Computed values

transition-state theory on r2SCAN+rVV10 gives Mo(CO)6 adsorbed on a full inhibitor layer of butanal (bound by butanal → C4H7O* + ½ H2; 5.9 per nm²) on bare Mo(110) (1.54 nm² cell) (remark: not checked against measurements; with estimated vibrations) an Arrhenius activation energy for molecular desorption (250 °C) of 0.39 eV, a lg(A/s⁻¹) for desorption of the undissociated molecule, T = 250 °C of 16.4, a log10 of the rate coefficient for molecular desorption in s⁻¹ at 150 °C of 11.7 and a log10 of the rate coefficient for molecular desorption in s⁻¹ at 250 °C of 12.6.